DFT results

compound & symmetry & case & method & remark & result \\
\hline
Q³ α-cristobalite SiO$_{2}$(101) surface (4.9 SiOH nm⁻²) & - & band of the Si-O stretch of OH bonded to Hf and Si (one mode per cell) at the reacting site after the step Hf-O-H* + Hf(NMe2)4 → Hf-O-Hf(NMe2)3* + HNMe2 (earlier: HfCl4 binds at O-H and loses Cl as HCl, then H2O replaces the grafted group's Cl with OH, releasing HCl (three times)), 1.6 nm² surface cell & r²SCAN+rVV10 & not checked against measurements; the product may have lower forms & infrared intensity per cell for polarization perpendicular to the surface 18 km/mol \\
cleavage of the Zr–O bond by H$_{3}$PO$_{4}$ in water for the Zr(OH)$_{3}$-OZr(OH)$_{3}$ cluster model of ZrO$_{2}$ & - & microsolvated by 4 extra waters, 1 mol/L etchant, metal binds the entering ligand first & r²SCAN-D4/SMD//B3LYP-D4 & this method missed its lab check; the change with temperature is unreliable; a lower path may exist; the metal has fewer neighbors than in many solids, so may react far more easily than its film; the metal may hold too few waters; ωB97M-V's barriers on metals are below measured ones; forms with a further bridge, which can be much lower, were left out & per-bond log10 TST rate (rate in s⁻¹) for 1 M etchant at T = 80 °C 4.5; per-bond log10 TST rate (rate in s⁻¹) for 1 M etchant at T = 160 °C 6.0 \\
molybdenum silicide (MoSi$_{2}$) & I4/mmm & bound H–vacancy pair, with the vacancy on the Mo site,, nearest neighbors of H: 1 Si & DFT (r2SCAN) & - & energy quantum of the softest of the three localised hydrogen vibrations with the host held fixed 62 meV; H LVM energy (middle of 3 modes, fixed host) 62 meV; highest vibrational mode energy ħω of H (host atoms fixed) 233 meV \\
H/Si$_{0.5}$Ge$_{0.5}$(100)-(2×1) at a coverage of one H on each dimer atom & - & etch step (*Si)2(*SiH)Ge(OH) + H2O(g) + H2O(g) → (*Si)2Ge(OH)2 + *SiH2 + H2O(g) (H2O breaking the Ge-Si dimer bond, with a second H2O as the proton's relay), 1.22 nm² slab cell, reaction at the Ge with starting bonds of 1.81 Å to O and 2.40, 2.41 and 2.46 Å to Si, of which the 2.46 Å one is cleaved & transition-state theory on HSE06-D3(BJ)//r²SCAN+rVV10 with a ωB97M-V cluster correction & r2SCAN+rVV10 missed its lab check on barriers; a lower path may exist; one random arrangement of the alloy; the saddle may be that of another motion & log₁₀ of the surface reaction rate constant k (s⁻¹) from the adsorbed state at 25 °C -14.4; log₁₀ of the surface reaction rate constant k (s⁻¹) from the adsorbed state at 250 °C -3.0; log₁₀ of the surface reaction rate constant k (s⁻¹) from the adsorbed state at 600 °C 3.0 \\
bare Ir(111) surface & - & band of the O-C stretch of CH3 bonded to O (one mode per cell) at the reacting site before the step OMe* + H* → MeOH (earlier: MeOH dissociates at a bond to H), 1.0 nm² surface cell & r²SCAN+rVV10 & - & mean length of the bonds involved in the stretch 1.392 Å; longitudinal Cartesian force constant between the bonded atoms 20.0 eV/Å² \\
Si(100)-(2×1), with one H on each dimer atom & - & adsorbed product of the step Si-H* + Mn(EtCp)2 → Si-Mn(EtCp)* + EtCpH, coverage 0.85 per nm² & r²SCAN on r²SCAN+rVV10 geometries & the product may have lower forms & change in the vacuum energy level from the adsorbate-free to the adsorbate-covered surface -0.53 eV \\
Fe on Ga's site with added H near the interface of Si3N4 on the polar faces of GaN & - & 3.2 Å deep in GaN, interface 1, Ga-face (0001) GaN/Si$_{3}$N$_{4}$ & DFT (r2SCAN) & one site in one model; its depth differs with its charge; this method missed its lab check & d(N-H), q = 0 1.032 Å; ω$_{e}$ of the N-H stretch, charge state 0 3229 cm^-1; N-H stretch wavenumber with anharmonic correction, charge 0 3041 cm^-1; harmonic N-D stretch wavenumber at charge state 0 2359 cm^-1; anharmonically corrected N-D stretch wavenumber for charge state 0 2259 cm^-1 \\
anatase-phase TiO$_{2}$ in which 1 La and 1 P replace Ti atoms in a cell of 16 formula units & - & space group P1, fully optimized lattice, most stable atomic arrangement found, axes referred to ideal anatase with a ≤ b & DFT (LDA) & the same calculation in PBEsol on the r2SCAN+rVV10 structure missed its lab check & aa component of the electronic dielectric tensor 6.49; high-frequency dielectric constant along b 6.02; high-frequency dielectric constant along c 5.63 \\
amorphous In-Ga-Zn oxide (In:Ga:Zn = 1:3:6) & - & H atom (neighbours Zn at 1.63 Å (which has 2 O), Zn at 1.69 Å (3 O); nearest O at 2.59 and 2.66 Å) at an O vacancy holding one H (charge 0; as H on metal; the missing O was bonded to 1 Ga and 3 Zn; nearest metals Zn at 1.6 Å, Ga at 1.8 Å, Zn at 2.2 Å, Zn at 2.7 Å and Zn at 3.5 Å) & HSE06 on r²SCAN geometries & a learned potential made the glass; this form is never the stable one in HSE06 & atomic s spin population ρ$_{s}$ in the PAW sphere 0.038 electrons \\
β-Si$_{3}$N$_{4}$ & - & C on the Si site neighboring Ti on the Si site, global-minimum configuration found for each charge state & hybrid DFT (HSE06) & not checked against measurements & ΔV$_{rel}$ (q = +1, E$_{F}$ = E$_{V}$) 2.0 Å3; trace of the relaxation volume tensor for q = +1, E$_{F}$ at the CBM 4.2 Å3 \\
hydroxylated monoclinic HfO2(-111), with 2.3 terminal OH and 2.3 bridging OH per nm² & - & band of the antisymmetric Mo-O stretch of O bonded to Hf and Mo (2 modes per cell) at the reacting site before the step O-MoO2Cl* + H2O → O-MoO2(OH)* + HCl (earlier: MoO2Cl2 binds at O-H and loses Cl as HCl), 1.3 nm² cell & rev-vdW-DF2 & - & mean length of the bonds involved in the stretch 1.784 Å \\
bare monoclinic ZrO2(-111) & - & Si atom (in C3H9Si; bonded to 3 C, and to O of the surface) of reacted SiMe3(OMe) (split into C3H9Si (on O) and CH3O (on Zr)), coverage 0.75 per nm² & HSE06 ΔSCF on r²SCAN+rVV10 geometries & not checked against measurements; other products may be lower & core-level Si 2p3/2 binding-energy shift (relative to Si bonded to O and 3 C in gaseous SiMe3(OMe)) -0.27 eV \\
orthorhombic Hf0.5Zr0.5O2 between TiN(111) electrodes with 5.6 more O per nm² & - & Zr atom (bonded to 7 O at 2.00 to 2.53 Å and 1 N at 2.39 Å; bonded to the added N; 2.8 Å into the orthorhombic Hf0.5Zr0.5O2 from the electrode's outer plane that the polarization points away from) at interstitial N (1.4 Å outside the electrode's outer plane that the polarization points away from) in a stack & r²SCAN ΔSCF & atoms' shifts narrowly missed their lab check; one small model of the interface; the oxide has a head-to-head domain wall; includes a wider rearrangement of the stack; atoms move off their sites; a final state screened by an electron from the metal, up to 1 eV under the poorly screened one; the oxide's binding energies are probably too high & ΔBE (Zr 3d, Fermi-referenced solid minus vacuum-referenced ZrF$_{4}$ gas) -9.32 eV \\
amorphous indium-gallium oxide (1:5 In:Ga) & - & O atom (bonded to 3 Ga at 1.85 to 1.98 Å), defect-free, melt-quenched sample 5 & LAK on r²SCAN geometries & such values missed their lab check; a learned potential made the glass & ¹⁷O C_Q 5.16 MHz \\
H migration along the hcp Ru (11$\bar{2}$1)[1$\bar{1}$00] symmetric tilt GB & - & - & DFT (PBEsol) & the same calculation in r2SCAN missed its lab check & energy of substitutional H above the most favourable H configuration there 1.65 eV; interstitial hydrogen energy relative to the most stable hydrogen state there 0.00 eV \\
the reaction NH2* + O* → NH* + OH* on Al/Cu-terminated η2-CuAl(001) (axes b < c < a) & - & - & optB88-vdW//rev-vdW-DF2 & not checked against measurements & energy of reaction with all species adsorbed separately 0.80 eV \\
sapphire (Al$_{2}$O$_{3}$) & - & Ge on the Al site neighboring an O interstitial, charge 0, spin 1/2, about C1 symmetry, nucleus: O with 3 Al at 1.83 to 2.03 Å and 1 Ge at 1.88 Å, 3.89 Å from the atom with the most spin & r²SCAN on HSE06 geometries & this charge is never the stable one; the sign means little, as η is near 1 & ¹⁷O C$_{Q}$ -3.58 MHz \\
wurtzite AlN & - & Ca on the Al site neighboring Zr on the Al site, charge -1, spin 1/2, about Cs symmetry, nucleus: Al with 4 N at 1.84 to 1.90 Å, 3.21 Å from the atom with the most spin, mean of 2 alike & DD-PBE0 on HSE06 geometries & the isotropic part lacks core polarization & ²⁷Al isotropic hyperfine coupling constant 35.7 MHz; b(²⁷Al) = (A$_{∥}$ − A$_{iso}$)/2 1.97 MHz \\
reaction [Ge(C$_{2}$H$_{3}$O$_{2}$)(OH)$_{4}$]⁻ + C$_{2}$H$_{4}$O$_{2}$ ⇌ [Ge(C$_{2}$H$_{3}$O$_{2}$)$_{2}$(OH)$_{3}$]⁻ + H$_{2}$O in aqueous solution & - & ligand, in any protonation state: acetate & PBE0-D3(BJ)/SMD//B3LYP-D4 with no outer waters & not checked against measurements, and ωB97M-V/SMD's mean absolute error on binding constants is 9.3 log units & log K at 25 °C -0.6 \\
zinc-blende SiC & - & Zn on the Si site, total spin moment of 3 μB in the +1 charge state and 2 μB in the 0 charge state & HISS & such values missed their lab check & Franck–Condon energy E$_{FC}$ in final charge state +1, from the ground-state geometry of initial charge state 0 0.40 eV; Huang–Rhys factor in charge state +1, starting from the geometry of charge state 0 8.1; effective vibrational energy ħΩ of the charge +1 state along the +1/0 configuration coordinate 42 meV; Franck–Condon energy E$_{FC}$ in final charge state 0, from the ground-state geometry of initial charge state +1 0.42 eV; Huang–Rhys factor in charge state 0, starting from the geometry of charge state +1 8.0; effective vibrational energy ħΩ of the charge 0 state along the +1/0 configuration coordinate 46 meV \\
H-terminated In$_{0.5}$Ga$_{0.5}$P(001)-(2×2) & - & band of the P-H stretch of PH bonded to Ga, In and P (one mode per cell) at the reacting site before the step Zn(CH3)2(g) + H* → ZnCH3* + CH4(g) (at a surface P atom; with one H on each dimer), 1.3 nm² surface cell & r²SCAN+rVV10 & - & wave number (harmonic) 2398 cm^-1; ν$_{anh}$ (Morse estimate) 2305 cm^-1; ν̃_harm with H replaced by ²H 1723 cm^-1 \\
amorphous In-Ga-Zn oxide (In:Ga:Zn = 2:1:1) & - & Ga atom (bonded to 5 O; to 4 O without the defect; 3.22 Å from the defect) at an O vacancy (charge +2; the missing O was bonded to 1 In, 2 Ga and 1 Zn; nearest metals In at 1.9 Å, Ga at 2.2 Å, Zn at 2.2 Å, Ga at 2.3 Å and Zn at 2.9 Å) & DFT (r2SCAN) & not checked against measurements; a learned potential made the glass; without the cell's charged background, about 0.2 eV higher per unit of positive charge; with the core hole its sign may differ & initial-state Ga 1s core-level binding energy shift relative to the Ga average in the defect-free film 0.32 eV; initial-state Ga 1s core-level binding energy shift relative to the same atom in the defect-free structure 0.09 eV \\
CuAu-I ordered InGaAs2 & P-4m2 & Si on In's site next to a vacancy of In, In and Ga in alternate (001) planes (the real alloy is mostly random), charge -2, Cs symmetry, local vibrational mode: the 3rd highest of 3 & HSE06 at r²SCAN's lattice & - & harmonic frequency calculated in the 64-atom host supercell with one k-point 345 cm^-1 \\
tungsten carbide (W$_{2}$C) & P$\bar{3}$1m & Rh on the C site, lowest-energy inequivalent site & DFT (r2SCAN) & - & net Bader charge of rhodium -0.99 e; Rh site moment, m(Rh) 0 μ_B; defect relaxation volume 13.4 Å3; minimum Rh-W distance 2.32 Å \\